With r²SCAN, we obtain for interstitial Li at the I2 stacking fault on (0001) in GaN (P63mc) (charge +1) a Bader charge of Li (on the lowest site in the fault) of 0.84 e, a distance from Li to its nearest atom (on the lowest site in the fault) of 1.908 Å, a Bader charge of Li (far from the fault) of 0.85 e and a distance from Li to its nearest atom (far from the fault) of 1.942 Å. With transition-state theory on rev-vdW-DF2//r2SCAN+rVV10, we obtain for the reaction [C2H3O2]* + Mo(NtBu)2(NMe2)2 → NMe2* + [C2H3O2]Mo(NtBu)2(NMe2) (Mo(NtBu)2(NMe2)2 = bis(tert-butylimido)bis(dimethylamido)molybdenum) at a full inhibitor layer of acetic acid (bound by AcOH + NH2* → C2H3O2* + NH3; 4.3 per nm²), less one molecule per cell, on amorphous Si3N4 with 4.3 NH2 and 4.3 NH per nm² (1.16 nm² cell, gas at 10 Pa) (remark: not checked against measurements; an unconfirmed saddle; its edge-sharing tetrahedra may be unusually reactive; one patch of a glass that a learned potential made; the slab has a lower form; with estimated vibrations) a log10 of the rate constant of the reaction from the adsorbed state in s⁻¹ (250 °C) of -14.5. Calculations on the gas-phase reaction HfCpCl3 → HfCl3 + Cp with r2SCAN-D4//PBE0-D3(BJ) (remark: not checked against measurements) yield a reaction enthalpy at 298 K of 411.6 kJ/mol. With r2SCAN+rVV10, we obtain for La-doped, O-deficient tetragonal Hf<sub>0.5</sub>Zr<sub>0.5</sub>O<sub>2</sub> (P42/nmc) with La on 12.5% of cation sites and compensating vacancies on 3.12% of O sites (on a (001) polar-phase template at 0% epitaxial strain, in its own energetically favored orientation, one Hf<sub>14</sub>Zr<sub>14</sub>La<sub>4</sub>O<sub>62</sub> quasirandom configuration) (remark: the tetragonal cell is distorted, and is tetragonal only on average) an effective coordination number of O of 3.3 and a mean bond length of O of 2.163 Å. With rev-vdW-DF2, we obtain for RuF4 adsorbed on Ru(0001) (remark: this method missed its lab check on binding energies; some starts fell apart, so it may be short-lived) a harmonic free energy of adsorption at 10 Pa (200 °C) of -2.64 eV, a harmonic free energy of adsorption at 10 Pa (300 °C) of -2.36 eV and a harmonic free energy of adsorption at 10 Pa (400 °C) of -2.07 eV. Calculations on the gas-phase dissociative electron attachment e⁻ + Hdmpd → (CH3)2CCHCCH2 + CH3⁻ (parent molecule: 2,4-dimethyl-1,3-pentadiene) with ωB97M-V//ωB97X-D3(BJ) (remark: not checked against measurements) yield a thermochemical threshold energy at 0 K of 3.61 eV. With rev-vdW-DF2, we obtain for SiH<sub>2</sub>Cl(ads) → SiHCl(ads) + H(ads) on CoSi<sub>2</sub>(110) with mixed Co/Si termination (remark: not checked against measurements) a reaction energy (each species adsorbed separately) of 0.05 eV. Calculations on an O atom (bonded to 1 In and 3 Ga at 1.86 to 2.61 Å) in amorphous oxide with a metal composition of In:Ga:Zn = 2:2:1 (undefected host, quenched structure no. 6) with HSE06 on r2SCAN geometries (remark: such values missed their lab check; a learned potential made the glass) yield a quadrupole coupling C_Q of ¹⁷O of 4.73 MHz. Calculations on the gas-phase dissociative ionization e⁻ + SnH2(NMe2) → SnH(NMe2) + H⁺ + 2 e⁻ with ωB97M-V//ωB97X-D3(BJ) (remark: not checked against measurements) yield a thermochemical threshold energy at 0 K of 14.94 eV. With r2SCAN+rVV10, we obtain for a C atom (bonded to H, N and 2 C; one of 2 alike) of intact adsorbed SiH3(NiPr2) on clean surface of InGaZnO<sub>4</sub> in the amorphous phase (coverage 0.86 × 10¹⁴ cm⁻²) (remark: one small patch, and a learned potential made the glass; partly dissociated, with a bond stretched by over 18%; at best metastable, as a reacted form is lower; a bond of the surface opens) a bond length C-H of 1.10 Å, a bond length C-N of 1.51 Å, a bond length C-C of 1.53 Å and a height above the adsorbate-free surface's top heavy atom of 1.8 Å. Calculations on C on Si's site next to N on Si's site in diamond cubic Si (Fd-3m) (charge 0, spin 1/2, about C3v symmetry, nucleus: N with 3 Si at 1.83 Å, part of the defect, 3.56 Å from the atom with the most spin) with DD-PBE0 on HSE06 geometries (remark: sensitive to the k-mesh) yield a quadrupole coupling eQVzz/h of ¹⁴N of -3.24 MHz and a net spin on the atom (in its Voronoi cell) of 0.007 electrons. With harmonic transition-state theory on optB88-vdW//rev-vdW-DF2, we obtain for the reaction ZrCp2* → Zr(Cp)* + (Cp)* on Si-terminated ZrSi2(021) (axes c < a < b) (remark: the same calculation in rev-vdW-DF2 missed its lab check on barriers; DFT didn't follow the whole path) a log10 of the forward rate constant in s⁻¹ (200 °C) of 1.0, a log10 of the forward rate constant in s⁻¹ (300 °C) of 3.2, a log10 of the forward rate constant in s⁻¹ (400 °C) of 4.8 and a log10 of the backward rate constant in s⁻¹ (300 °C, per site at unit coverages) of 0.9. With transition-state theory on optB88-vdW//r2SCAN+rVV10, we obtain for (1,3-cyclohexadiene)(p-cymene)ruthenium adsorbed on a full inhibitor layer of (dimethylamino)trimethylsilane (bound by SiMe3(NMe2) + H* → SiC3H9* + C2H7N; 0.7 per nm²) on methylated a-SiO<sub>2</sub> representing SiOCH, with surface densities of 2.8 nm⁻² for Si-CH<sub>3</sub> and 1.4 nm⁻² for OH (lateral cell area: 1.45 nm²) (remark: not checked against measurements; one patch of a glass that a learned potential made; the slab may have a lower form; with estimated vibrations) a Arrhenius activation energy of molecular desorption (250 °C) of 1.00 eV, a log10 of the rate constant of molecular desorption in s⁻¹ (150 °C) of 6.9, a log10 of the rate constant of molecular desorption in s⁻¹ (250 °C) of 9.3 and a log10 of the rate constant of molecular desorption in s⁻¹ (350 °C) of 10.8. With transition-state theory on rev-vdW-DF2//r2SCAN+rVV10 (no better than guessing on published processes), we obtain for the initial uptake of tetrakis(dimethylamido)hafnium after the inhibitor aniline (100 Pa; a full layer wherever it stays) on bare W(110) versus β-Si3N4(0001) with 6.0 OH and 6.0 NH per nm² (precursor at 10 Pa) (remark: this method missed its lab check on sticking probabilities; first steps on ideal surfaces, not a film's selectivity; the slab has a lower form; this approach missed its lab check on selectivity; uptake on W(110) is rough) a log10 of the uptake rate on W(110) over that on hydroxylated Si3N4 (150 °C) of -6.3, a log10 of the uptake rate on W(110) over that on hydroxylated Si3N4 (250 °C) of -7.1 and a log10 of the uptake rate on W(110) over that on hydroxylated Si3N4 (350 °C) of -7.4. With LDA, we obtain for wurtzite AlN with Sr on 8.33% of the cation sites and Sn on 8.33% of the cation sites (stress-free, one quasi-random Al40Sr4Sn4N48 cell) a static permittivity perpendicular to c (at fixed strain) of 9.28 and a static permittivity along c (at fixed strain) of 11.42. With PBEsol, we obtain for In<sub>2</sub>NiY (No. 63) (after r2SCAN structural relaxation, unit cell with a < c < b) a ballistic conductance per area (across the (111) plane) of 0.433 ×10¹⁵ S/m². Calculations on wz-ZnO with Al and compensating vacancies on 12.5% and 6.25% of the cation lattice sites, respectively (zero external stress, random alloy modelled by one Zn<sub>39</sub>Al<sub>6</sub>O<sub>48</sub> SQS) with r2SCAN+rVV10 (remark: not checked against measurements) yield an electromechanical coupling kt² of 10.1 %. With PBEsol on r2SCAN+rVV10 geometries, we obtain for Al-doped rutile TiO<sub>2</sub> with 2 Al replacing Ti and 1 O vacancy per 8 formula units (most stable configuration found, (100)-oriented film, -1% in-plane biaxial strain, P1 symmetry, axes of the ideal rutile cell) (remark: not checked against measurements) a mean Born effective charge of Al along a of 3.47 e, a mean Born effective charge of Al along b of 3.40 e, a mean Born effective charge of Al along c of 3.50 e, a mean Born effective charge of Ti along a of 5.27 e, a mean Born effective charge of Ti along b of 5.13 e and a mean Born effective charge of Ti along c of 6.40 e. With r2SCAN+rVV10 with PBEsol's Born charges and ε∞, we obtain for a Ruddlesden-Popper Sr<sub>3</sub>Ti<sub>2</sub>O<sub>7</sub> supercell (2 f.u.) containing 2 La on the Sr sublattice and 2 Al on the Ti sublattice (lowest arrangement found, stress-free, space group Cmcm, the ideal Ruddlesden-Popper cell's axes a ≤ b, single domain at 0 K and fixed strain) (remark: this method missed its lab check) a lowest principal static permittivity of 18.6, a middle principal static permittivity of 30.6 and a highest principal static permittivity of 31.1. With harmonic transition-state theory on RPBE//rev-vdW-DF2, we obtain for the reaction PF2O* → PF2* + O* on Rh(111) a log10 of the forward rate constant in s⁻¹ (200 °C) of -4.0, a log10 of the forward rate constant in s⁻¹ (300 °C) of -1.1, a log10 of the forward rate constant in s⁻¹ (400 °C) of 0.9 and a log10 of the backward rate constant in s⁻¹ (300 °C, per site at unit coverages) of 2.0. With ωB97M-V//ωB97X-D3(BJ), we obtain for gaseous TaOBr⁺ (cation of: bromooxotantalum) a ground-state spin multiplicity of 2. Calculations on the reaction Mo(C6H6)(CO)3* + O* → Mo(CO)3* + cyclo[CH(O)CHCHCHCHCH]* on Mo(110) with optB88-vdW//rev-vdW-DF2 (remark: this method puts whole depositions too far uphill) yield a reaction energy (each species adsorbed separately) of 1.30 eV. Calculations on the aqueous cleavage of the Si-N bond of SiCl(OH)2-NHSiH3 (a cluster model of nitride with leftover Cl) by HF with H3O⁺ (explicit solvation by 3 extra waters, 1 molar etchant in preassociated form, associative channel) with LC-ωPBE-D3(BJ)/SMD//B3LYP-D4 (remark: this method missed its lab check) yield a Gibbs energy of the reactant complex relative to the separated reactants (25 °C) of 21.9 kJ/mol, a Gibbs energy of the first transition state relative to the separated reactants (Si-F forms, 25 °C) of 47.9 kJ/mol, a Gibbs energy of the intermediate relative to the separated reactants (adduct, 25 °C) of -23.1 kJ/mol, a Gibbs energy of the second transition state relative to the separated reactants (Si-N breaks, 25 °C) of 11.4 kJ/mol and a Gibbs energy of the product complex relative to the separated reactants (25 °C) of -55.6 kJ/mol. Calculations on bis(cyclopentadienyl)ruthenium adsorbed on hydroxylated ZrO<sub>2</sub>(-111) in the monoclinic phase, with 4.5 bridging OH/nm² (1.33 nm² slab cell, gas phase at 10 Pa) with transition-state theory on rev-vdW-DF2//r2SCAN+rVV10 (remark: not checked against measurements) yield a log10 of the equilibrium fractional coverage by the intact molecule, ignoring reactions (250 °C) of -6.8. With DD-RSH-CAM, we obtain for a Cl substitutional on O in hexagonal La<sub>2</sub>O<sub>3</sub> (No. 164) (Wyckoff 1a site, coordinated by 6 La and 6 O, mean neighbour distance 2.94 Å) a distance from the Cl atom to its nearest neighbour, La (charge +1) of 2.92 Å, a displacement of the Cl atom from the lattice site (charge +1) of 0.00 Å, a distance from the Cl atom to its nearest neighbour, La (charge 0) of 2.91 Å and a displacement of the Cl atom from the lattice site (charge 0) of 0.00 Å. With r²SCAN, we obtain for an O atom (bonded to 1 In and 2 Ga; 3.54 Å from the defect) at interstitial H (charge +1; as a hydroxyl; nearest metals Ga at 2.5 Å, Ga at 2.5 Å, Ga at 2.7 Å, Ga at 2.7 Å and Ga at 2.8 Å) in amorphous oxide with a metal composition of In:Ga:Zn = 1:4:1 (remark: not checked against measurements; a learned potential made the glass; without the cell's charged background, about 0.2 eV higher per unit of positive charge; with the core hole its sign may differ) an initial-state O 1s binding-energy shift (relative to its element's mean in the defect-free film) of -0.08 eV and an initial-state O 1s binding-energy shift (relative to the same atom without the defect) of 0.25 eV. Calculations on an O atom (bonded to 1 In and 3 Zn; 2.97 Å from the defect) at an O vacancy holding one H (charge +1; as H on metal; the missing O was bonded to 2 In and 2 Zn; nearest metals In at 2.1 Å, Zn at 2.2 Å, Zn at 2.6 Å, In at 2.6 Å and Zn at 3.3 Å) in amorphous In-Zn-O with In:Zn = 2:1 with LAK on r2SCAN geometries (remark: such values missed their lab check; a learned potential made the glass) yield a quadrupole coupling C_Q of ¹⁷O of 0.75 MHz. With HSE06-D3//r2SCAN+rVV10, we obtain for HCN-adsorbed hydroxylated α-Al<sub>2</sub>O<sub>3</sub> (0001) surface, 15.3 bridging OH groups/nm² (molecular adsorption, coverage 0.73 nm⁻²) (remark: not checked against measurements) an adsorption energy (negative if bound) of -0.46 eV. Calculations on the gas-phase dissociative ionization e⁻ + SiF4(NMe3) → SiF3(NMe3)⁺ + F + 2 e⁻ with ωB97M-V//ωB97X-D3(BJ) (remark: not checked against measurements) yield a thermochemical threshold energy at 0 K of 11.61 eV. With ωB97M-V/SMD//B3LYP-D4, we obtain for the reaction in water in which HO<sub>2</sub>⁻ oxidizes the Ge–Si bond of Ge(OSiH<sub>3</sub>)(SiH<sub>3</sub>)<sub>2</sub>-SiH<sub>3</sub> (a molecular model of SiGe underneath its native oxide) (stepwise oxidation mechanism, 3 additional explicit waters, etchant concentration 1 mol/L) (remark: this method missed its lab check; ωB97M-V's barriers for Ge and SiGe are far above those from measured etch rates) a gas-phase electronic part of the Gibbs energy barrier at 25 °C of 1.4 kJ/mol, a continuum solvation part of the Gibbs energy barrier at 25 °C of 23.4 kJ/mol, a zero-point part of the Gibbs energy barrier at 25 °C of -4.5 kJ/mol, a thermal enthalpy part of the Gibbs energy barrier at 25 °C of -1.9 kJ/mol and an entropic (-TΔS) part of the Gibbs energy barrier at 25 °C of 5.4 kJ/mol. With transition-state theory on ωB97M-V//r2SCAN+rVV10 (no better than guessing on published processes), we obtain for the initial uptake of tricarbonyl(trimethylenemethane)ruthenium after the inhibitor (dimethylamino)trimethylsilane (100 Pa; a layer with a one-molecule gap in each cell wherever it stays) on Si0.5Ge0.5(100)-(2×1), with one H on each dimer atom versus amorphous SiO2 with 4.1 OH per nm² (precursor at 10 Pa) (remark: r2SCAN+rVV10 missed its lab check on sticking probabilities; first steps on ideal surfaces, not a film's selectivity; one patch of a glass that a learned potential made; the reference surface relaxed to a lower form; the slab has a lower form; this approach missed its lab check on selectivity; uptake on H-terminated SiGe is rough; uptake on SiO2 is rough) a log10 of the uptake rate on H-terminated SiGe over that on SiO2 (150 °C) of -2.9 and a log10 of the uptake rate on H-terminated SiGe over that on SiO2 (250 °C) of -1.2. Calculations on the aqueous cleavage of the Si-Si bond of SiH(OH)-SiH2 in the ring SiH(OH)(SiH2)4 (a cluster model of amorphous silicon) by OH⁻ (3 further explicit waters, etchant at 1 mol/L, direct path with no adduct) with LC-ωPBE-D3(BJ)/SMD//B3LYP-D4 (remark: this method missed its lab check; a lower path may exist) yield a Gibbs energy barrier at 25 °C (largest rise from the reactants or any minimum reached first) of 78.7 kJ/mol and a log10 of the Eyring rate per bond in s⁻¹ (25 °C, 1 mol/L of etchant) of -1.0.